{"compound": "Ge3Si", "space_group": "Pmc21", "system": "(010) slab, 13.7 Å film, hydrogen-capped", "method": "HSE12", "electron affinity [eV]": 3.21}
{"compound": "N3ScW", "space_group": "P21/m", "system": "(001) slab, 15.0 Å film", "method": "HSE06 hybrid DFT", "electron affinity [eV]": 3.34}
{"compound": "Se4SnZr", "space_group": "Cmc21", "system": "ultrathin sheet, 1 layer", "method": "HSE12s", "electron affinity [eV]": 3.99}
{"compound": "Mo3Re2S10", "space_group": "Cm", "system": "ultrathin sheet, 2 layers", "method": "BEEF-vdW", "electron affinity [eV]": 4.63}
{"compound": "In2GaAl2As5", "space_group": "C2", "system": "(100) surface, 4.6 Å film", "method": "HSE06 hybrid DFT", "electron affinity [eV]": 4.92}
{"compound": "RbCaCl3", "space_group": "R3c", "system": "(11-20) surface, 3.8 Å film", "method": "HSE06 hybrid DFT", "electron affinity [eV]": 1.87}
{"compound": "Ga5P2Sb3", "space_group": "Imm2", "system": "(100) slab, 8.3 Å film", "method": "PBEsol+D3(BJ)", "electron affinity [eV]": 3.90}
{"compound": "lead dioxide", "space_group": "Pnma", "system": "(100) slab, 4.1 Å film", "method": "HSEsol+SOC", "electron affinity [eV]": 6.92}
{"compound": "Ge3Sn", "space_group": "C2", "system": "(100) slab, 4.2 Å film, hydrogen-capped", "method": "GGA-PBEsol", "electron affinity [eV]": 3.27}
{"compound": "BrHSTl2", "space_group": "P21/m", "system": "(100) slab, 12.0 Å film", "method": "N12", "electron affinity [eV]": 2.60}
{"compound": "GeTe2", "space_group": "I-42d", "system": "(110) surface, 12.4 Å film", "method": "GGA-PBEsol", "electron affinity [eV]": 4.83}
{"compound": "NiPbTh", "space_group": "F-43m", "system": "(110) slab, 9.3 Å film", "method": "r2SCAN meta-GGA", "electron affinity [eV]": 3.33}
{"compound": "Ba5P4", "space_group": "Cmce", "system": "(001) slab, 16.7 Å film", "method": "HSE12s", "electron affinity [eV]": 1.17}
{"compound": "KLi2SbSe4", "space_group": "I-42m", "system": "(100) surface, 7.0 Å film", "method": "HSE06 hybrid DFT", "electron affinity [eV]": 3.61}
{"compound": "CaF4Mg", "system": "(001) slab, about 8 Å thick (on the ordered crystal's own axes)", "method": "GGA-PBEsol", "electron affinity [eV]": 1.44}
{"compound": "Al2PAs", "space_group": "Pca21", "system": "(100) surface, 10.2 Å film", "method": "sX-LDA", "electron affinity [eV]": 4.33}
{"compound": "Bi2F12Zn", "system": "O substituting for F (site 2 of 6) in a sheet, 8.33% O", "method": "HISS", "electron affinity [eV]": 7.19}
{"compound": "Bi2BrIO2", "system": "ultrathin sheet", "method": "r2SCAN+D4", "remark": "doubtful", "electron affinity [eV]": 4.83}
{"compound": "KNCO", "space_group": "R3m", "system": "(11-20) surface, 10.4 Å film", "method": "HSE06 hybrid DFT", "electron affinity [eV]": 1.01}
{"compound": "Cs4O4Rh", "space_group": "I4/m", "system": "(100) slab, 17.2 Å film", "method": "sX-LDA", "remark": "not the ground state", "electron affinity [eV]": 1.24}
{"compound": "KCO2H", "space_group": "Cmcm", "system": "(100) surface, 5.8 Å film", "method": "GGA-PBEsol", "electron affinity [eV]": 2.17}
{"compound": "lutetium scandate", "space_group": "Pnma", "system": "(100) slab, 5.6 Å film", "method": "r2SCAN+rVV10", "electron affinity [eV]": 2.72}
{"compound": "Bi2MgSr2", "space_group": "Cmc21", "system": "(100) slab, 9.7 Å film", "method": "r2SCAN meta-GGA", "electron affinity [eV]": 3.15}
{"compound": "Rb4SSe", "space_group": "R-3m", "system": "(11-20) slab, 8.3 Å film", "method": "PBEsol+D3(BJ)", "electron affinity [eV]": 1.87}